First-principles data

formula; system; functional; remark; thermochemical threshold at 0 K [eV]
dissociative (e,2e) reaction of gas-phase CHFCl leading to neutral CHF and the Cl⁺ ion; -; PBE0-D3(BJ)//ωB97X-D3(BJ); not checked against measurements; 16.77
the gas-phase ion-pair formation e⁻ + SnH2(OH2) → SnH(OH2)⁺ + H⁻ + e⁻; -; ωB97M-V//ωB97X-D3(BJ); not checked against measurements; 8.18
gas-phase dissociative electron attachment e⁻ + C6H5Cl → Ph + Cl⁻; parent molecule: chlorobenzene; CCSD(T)//ωB97X-D3(BJ); not checked against measurements; 0.59
the gas-phase ion-pair formation e⁻ + SiF2(OSiH3) → SiF2⁻ + SiH3O⁺ (rearranged) + e⁻; -; B2GP-PLYP-D3(BJ)//ωB97X-D3(BJ); not checked against measurements; 9.59
gas-phase dissociative ionization e⁻ + Hf(CH2SiMe3)Cl3 → HfCl3 + CH2SiMe3⁺ (rearranged) + 2 e⁻; -; ωB97M-V//ωB97X-D3(BJ); not checked against measurements; 9.93
reaction In(OH)(g) + e⁻ → In(g) + OH⁺(g) + 2e⁻; -; B2GP-PLYP-D3(BJ)//ωB97X-D3(BJ); not checked against measurements; 16.97
gas-phase dissociative electron attachment e⁻ + AlMe(O2CH) → Al(O2CH) + CH3⁻; -; PBE0-D3(BJ)//ωB97X-D3(BJ); not checked against measurements; 2.03
the gas-phase dissociative electron attachment e⁻ + GaHI → GaI + H⁻; -; r2SCAN-D4//ωB97X-D3(BJ); not checked against measurements; 0.54